| Crystal | Symmetry | Case | Method | Result | lab value |
|---|---|---|---|---|---|
| PtNiAlAs | Pmn21 | +1.5% biaxial strain in the (001) plane | DFT (PBE) | D(E) averaged from about 0.2 eV below to about 0.2 eV above E_F 0.328 states/eV per atom; E_strain 3.450 meV atom⁻¹; mean in-plane normal stress in the tension-positive convention 2.243 GPa | - |
| body-centered cubic columbium | - | - | revPBE | D(E) averaged from about 0.2 eV below to about 0.2 eV above E_F 1.558 states/eV per atom; average band velocity magnitude at E_F 5.445 10⁵ m/s; second-order elastic constant C11 246.7 GPa; second-order elastic constant C12 129.6 GPa | C11 = 246.5 GPa (bcc), C12 = 134 GPa |